First-principles data

AM05 predicts that Ba1 O7 Sb2 Sr1 [Amm2] (remark: doubtful: it includes the strain energy of another functional's geometry) has an energy of mixing from Sr2Sb2O7 and Ba2Sb2O7 in the Cmcm structure of 4.707 meV/atom.